Compound & Space group & Case & Functional & Remark & Result \\
\hline
amorphous As2Se3 & - & one H2 molecule, at one cell's lowest site, centred 2.9 Å from the nearest atom of the undisturbed glass, closest contact H to Se 2.87 Å, at rest & r2SCAN+rVV10 & a learned potential made the glass & net molecular charge (Bader) -0.02 e; intramolecular bond length 0.750 Å; largest shift in position of a host atom 0.40 Å; strain energy of the glass network 0.02 eV \\
the reaction CH3CH(CH3)OH* → CH3CH(CH3)O* + H* on Rh(111) precovered with 2.5 Me-amd per nm² & - & 1.57 nm² cell, Me-amd: N,N'-dimethylacetamidinate & harmonic transition-state theory on optB88-vdW//rev-vdW-DF2 & the same calculation in rev-vdW-DF2 missed its lab check on clean surfaces' barriers; may be too fast, as any rise to the separated fragments isn't counted & log10 k$_{f}$(200 °C) in s⁻¹ 5.8; log10 k$_{f}$(300 °C) in s⁻¹ 6.9; log10 k$_{f}$(400 °C) in s⁻¹ 7.6 \\
Sn on Ru's site in amorphous Ru70Ta30 & - & mean over sites & r²SCAN & this method missed its lab check; a learned potential made the glass; other atoms move most in some hops; sites were chosen for an easy hop of the host's atom & excess activation energy of vacancy-mediated hopping over Ru's own (hop barrier difference less vacancy binding) -0.98 eV \\
Si$_{3}$N$_{4}$/Al$_{0.25}$Ga$_{0.75}$N structure with polar interfaces & - & Al atom (bonded to 4 N at 1.80 to 1.95 Å; 3.7 Å from the defect's centre; 1.4 Å into the Al0.25Ga0.75N from the interface at the N face (000-1) of Al0.25Ga0.75N) at interstitial H (charge -1; 4.6 Å into the Al0.25Ga0.75N from the interface at the N face (000-1) of Al0.25Ga0.75N) in a stack & r2SCAN ΔSCF on HSE06 geometries & atoms' shifts narrowly missed their lab check; one small model of the interface; the frozen core made Al's shifts 12% off in test molecules & ΔBE (Al 2p, same atom, with defect minus without) -0.56 eV \\
chlorine loss from adsorbed SiHCl$_{3}$ (SiHCl$_{3}$* → SiHCl$_{2}$* + Cl*) on the Si-terminated C54-TiSi$_{2}$(111) slab carrying 3.7 preadsorbed N(CH$_{3}$)$_{2}$/nm² & - & cell cross-section 1.36 nm^2 & harmonic transition-state theory on r2SCAN+rVV10//rev-vdW-DF2 & the same calculation in rev-vdW-DF2 missed its lab check on clean surfaces' barriers; the barrier may be too high, as the path starts above the reactants' lowest state; the surface itself rearranges; only an estimate, as no saddle converged & log10 k$_{f}$(200 °C) in s⁻¹ -0.8; log10 k$_{f}$(300 °C) in s⁻¹ 1.3; log10 k$_{f}$(400 °C) in s⁻¹ 2.8; log10 of the unblocked reaction probability per gas-surface encounter at 300 °C (no blocking by the layer) -11.4 \\
a-SiO$_{2}$ after densification & - & reaction Si-O + H2 → Si-H + H-O of one molecule with one Si-O bond, product state for one 1.65 Å Si–O bond chosen for a low-energy transition state, attacked Si bonded to 4 O, leaving O bonded to 2 Si with a bond angle of 124° & r2SCAN+rVV10 & the glass is a bond-switching model & leaving-group distance d(Si–O_lg) at the attacked Si 2.92 Å; d(Si–H) between the attacked atom and the attacking atom from the molecule 1.45 Å; H–H separation between the attacking and transferring atoms of the molecule 2.54 Å; interatomic distance between the departing O and the migrating H 0.97 Å \\
Nb3Al & Pm-3n & free-standing 1.24 nm thick (100) film, 9 atomic layers, both faces Al/Nb-terminated, 300 K, current along the more conductive in-plane <100> axis & r²SCAN & not checked against measurements; magnetic here, unlike the bulk, perhaps spuriously; functionals differ widely on its moments & ballistic conductance per width G/W at -0.2 eV relative to the Fermi level 8.35 G₀/nm; ballistic conductance per width G/W at -0.1 eV relative to the Fermi level 9.01 G₀/nm; ballistic conductance per width G/W at +0.1 eV relative to the Fermi level 7.74 G₀/nm; ballistic conductance per width G/W at +0.2 eV relative to the Fermi level 7.75 G₀/nm \\
one germanium atom adsorbed on a 1T-phase HfS$_{2}$ monolayer & - & - & transition-state theory on PBEsol with r2SCAN+rVV10's prefactor & the same calculation in r2SCAN+rVV10 missed its lab check on barriers & site-to-site jump frequency per path along the easiest direction at 25 °C 2700 s⁻¹; site-to-site jump frequency per path along the easiest direction at 100 °C 190000 s⁻¹; site-to-site jump frequency per path along the easiest direction at 250 °C 2.4e+07 s⁻¹; site-to-site jump frequency per path along the easiest direction at 400 °C 3.5e+08 s⁻¹ \\